DFT results

* NbNaRb2OF5 (I4mm, no. 107), neutral Va_F defect (2-fold site), 30-atom host supercell, chemical potentials taken from the elemental phases: r2SCAN meta-GGA energy of formation 7.00 eV
* ThTa2O7 (P-1), neutral O vacancy (site 4 of 7), 40-atom cell, from the pure elements: r2SCAN meta-GGA energy of formation 6.13 eV
* AlSc2Y (P4/mmm, no. 123), neutral Al_Sc defect, 32-atom host supercell, chemical potentials taken from the elemental phases: BEEF-vdW energy of formation -0.44 eV
* SrGe2 (Pnma), neutral Ge vacancy (site 1 of 3), 24-atom cell, Ge-rich: DFT (PBEsol) energy of formation 1.24 eV